Calculated properties

r2SCAN run on B1 Li1 Si1 (space group P-6m2, no. 187) finished: V/N = 10.5 Å³ per atom
r2SCAN run on Re1 W3 Zr2 (space group R-3m, no. 166) finished: V/N = 18.2 Å³ per atom
r2SCAN run on K1 Li1 Nb2 O4 (space group P-3m1, no. 164) finished: V/N = 11.1 Å³ per atom
r²SCANh run on As32 Ge8 Pb1 Si8 Zn15 (space group P-4, no. 81), no spin finished: V/N = 22.3 Å³ per atom
r²SCAN+rVV10 run on Ca1 Pb1 S2 (space group Fd-3m, no. 227) finished: V/N = 24.7 Å³ per atom
r²SCAN+rVV10 run on B1 Ga3 N4 (space group Cm, no. 8) finished: V/N = 9.9 Å³ per atom
r2SCAN run on Mg2CdF6 (space group P42/mnm) finished: V/N = 12.2 Å³ per atom
r2SCAN run on Bi1 Ni2 V1 (space group Cmcm, no. 63) finished: V/N = 17.2 Å³ per atom